{"compound": "AlP (110)/Bi4Ge3O12 (110)", "method": "r²SCAN+rVV10 with HSE06 band edges", "valence-band edge of AlP above that of Bi4Ge3O12 [eV]": 1.59, "conduction-band edge of AlP above that of Bi4Ge3O12 [eV]": -0.730}